DFT results

SevenNet-l3i5 (machine-learned potential) predicts that the Gd$_2$AgZn (110) surface [P4/mmm] (thickness t = 7.6 Å) has an E$_{surf}$ of 0.65 J/m2.
LDA gives the Co$_5$Se$_8$ (001) surface [F-43m] (thickness t = 4.8 Å) (remark: doubtful: it includes the strain energy of another functional's geometry) an E$_{surf}$ of 0.44 J/m2.
HSE06 predicts that the (100) surface of VCr5 [Cmmm] (12.0 Å film) (remark: doubtful: it includes the strain energy of another functional's geometry) has an E$_{surf}$ of 3.71 J/m2.
r2SCAN gives the Sr$_2$ZnPAs (100) surface [P2$_1$/m] (thickness t = 21.1 Å) an E$_{surf}$ of 0.43 J/m2.
r2SCAN predicts that the ZrTiN (100) surface [Pmn2$_1$] (thickness t = 6.3 Å) has an E$_{surf}$ of 2.37 J/m2.
SevenNet-l3i5 (machine-learned potential) predicts that the Sc$_2$AlNbO$_7$ (010) surface [Cm] (thickness t = 13.3 Å) has an E$_{surf}$ of 1.10 J/m2.
r2SCAN predicts that the (100) facet of gallium(II) oxide (GaO) [Immm] (thickness t = 9.8 Å) has an E$_{surf}$ of 1.12 J/m2.
r2SCAN predicts that the YVO$_3$ (001) surface [Pnma] (thickness t = 7.8 Å) has an E$_{surf}$ of 1.65 J/m2.
MACE-MPA-0 (machine-learned potential) predicts that the Si$_5$C$_3$ (11-20) surface [P3m1] (thickness t = 7.9 Å) has an E$_{surf}$ of 1.61 J/m2.
PBEsol predicts that the Mg$_6$Ir$_2$Ag (0001) surface [P-3m1] (thickness t = 8.5 Å) has an E$_{surf}$ of 1.11 J/m2.
OFR2 gives the (001) surface of Nb2MoGe6 [C222] (20.1 Å film) (remark: doubtful: it includes the strain energy of another functional's geometry) an E$_{surf}$ of 1.70 J/m2.
PET-OMat-S (machine-learned potential) predicts that the (10-10) surface of Nb6CN2 [P-31m] (9.2 Å film) has an E$_{surf}$ of 2.38 J/m2.
MEAM (force field) gives the Co$_4$Pd$_3$ (100) surface [Immm] (thickness t = 6.5 Å) an E$_{surf}$ of 1.98 J/m2.
SevenNet-0 (machine-learned potential) gives the (110) surface of Fe3Pt2Ni5 [P4/mmm] (5.5 Å film) an E$_{surf}$ of 1.87 J/m2.
PBEsol gives the (001) facet of K2NiF4-type potassium tetrafluorocobaltate(II) (thickness t = 13.0 Å) an E$_{surf}$ of 0.19 J/m2.
PBEsol gives the Rb$_2$PdF$_3$Br (110) surface [Amm2] (thickness t = 3.6 Å) (remark: doubtful: the cells may differ in a second way, such as a distortion that only some of them made, so their differences needn't come from the stated change) an E$_{surf}$ of 0.14 J/m2.